Formula; Space group; Case; Method; Remark; Result
MgRuO4; Cmcm; -; r2SCAN meta-GGA; -; volume 12.9 Å³ per atom
hexagonal PuNi2Ga; P63/mmc; (0001) face; PET-MAD, on structures that it relaxed and DFT didn't; on the Pu side of (0001), next to Ni and Pu; "barrier to splitting adsorbed N2 by a learned potential, which relaxed the structures 0.52 eV; transition-state energy for splitting N2 by a learned potential, which relaxed the structures -1.443 eV; energy of N2's fragments side by side by a learned potential, which relaxed the structures -3.70 eV"
Sr2AgGe3; Fmmm; (011) surface; r2SCAN meta-GGA; -; surface energy 0.84 J/m²
rhombohedral Ir3Te8; R-3; -; r²SCAN+rVV10; -; "density 9.85 g/cm³; energy above competing phases 1 meV/atom; cohesive energy 4.19 eV/atom; states at Fermi level 0.31 per eV per atom"